DFT results

| Formula | Case | Functional | Remark | Barrier height for polarization switching [meV per formula unit] | Relative energy of the reversed state (initial state = 0, dopants not redistributed) [meV per formula unit] | Half the switched polarization along c [μC cm⁻²] |
|---|---|---|---|---|---|---|
| polar orthorhombic (Pca21) ZrO2 with La on 6.25% of the cation sites and F on 3.12% of the anion sites | stress-free, one quasi-random Zr30La2O62F2 cell, uniform polarization reversal with the polar and spacer layers swapping roles | DFT (LDA) | not checked against measurements | 44.8 | 32.3 | 50.5 |